compound  symmetry  system  theory  result
ZnCdNi4O8  F-43m  -  revPBE  mean density of states in a window of roughly ±0.4 eV centred on E_F 0.520 states/eV per atom; spin polarization near the Fermi level 79.87 %; largest on-site spin moment 0.747 μ_B
titanium aluminum carbide 312 (Ti3AlC2)  P6_3/mmc  (0001)-plane biaxial strain: +1.5%, cell clamped out of plane  DFT-PBEsol  mean density of states in a window of roughly ±0.4 eV centred on E_F 0.328 states/eV per atom; strain energy 7.521 meV atom⁻¹; average in-plane stress (tensile positive) 6.349 GPa